{"formula": "C11H8BrN3O", "sg": "P-1", "case": "at 1 GPa", "xc": "r2SCAN+rVV10", "remark": "doubtful", "directionally averaged hole effective mass (harmonic mean) [m_e]": 2.308}
{"formula": "AlGeTaO6", "sg": "P42nm", "case": "+1% uniaxial strain along [001]", "xc": "DFT-PBEsol", "directionally averaged hole effective mass (harmonic mean) [m_e]": 1.597, "elastic strain energy [meV atom⁻¹]": 1.181, "uniaxial stress (tension positive) [GPa]": 3.963}